Calculated properties

Mn3Co4Al (I4/mmm) was studied in r2SCAN+DMFT at 600 K with a fixed double counting, paramagnetic, with an assumed rate for phonons, where its resistivity at 600 K by DMFT equals 148 μΩ cm and its Seebeck coefficient at 600 K by DMFT equals 16.3 μV/K. Within r2SCAN+rVV10, CuInTe2 (I-42d) is found to have a density of 6.04 g/cm³, an energy above competing phases of -27 meV/atom and a cohesive energy of 3.28 eV/atom. When it is measured, the density is 6.1 g/cm³ (chalcopyrite) and the cohesive energy is 2.78 eV per atom (mass spectrometry). The (110) surface of GaBi2Te (P4/mmm) was studied in r2SCAN+rVV10, where its work function equals 4.36 eV. Within Boltzmann equation in r2SCAN, Ga4GeS4 (Pa-3) is found to have a share of the lattice thermal conductivity that is tunnelling between modes at 300 K by the Boltzmann equation in r2SCAN of 2.93 %, a ratio of the best direction's lattice thermal conductivity to the worst's at 300 K by the Boltzmann equation in r2SCAN of 1.00, a lattice thermal conductivity in its worst direction at 300 K by the Boltzmann equation in r2SCAN of 8.79 W/(m K), a mean width of the phonons, as a share of their frequency, at 300 K by the Boltzmann equation in r2SCAN of 0.64 % and a mean lattice thermal conductivity in r2SCAN at 300 K of 8.79 W/(m K).